Simulation summary

According to transition-state theory on rev-vdW-DF2//r2SCAN+rVV10, the reaction [C5H13O2Si]* + Mo(CO)6 → [C5H13O2Si]Mo(CO)5* + CO at a full inhibitor layer of trimethoxy(propyl)silane (bound by Si(nPr)(OMe)3 + H* → SiC5H13O2* + CH4O; 2.8 per nm²) on amorphous SiO2 with 4.1 OH per nm² (1.45 nm² cell, gas at 10 Pa) (remark: not checked against measurements; one patch of a glass that a learned potential made; the slab has a lower form; with estimated vibrations) has an Arrhenius activation energy at 250 °C, relative to the adsorbed state of 1.70 eV, a log10(k/s⁻¹) from the adsorbed state at 250 °C of -4.3, a log10 of the backward rate constant (s⁻¹) at 250 °C of 9.6 and a log10 of the fraction of impinging molecules that react at 250 °C of -17.5.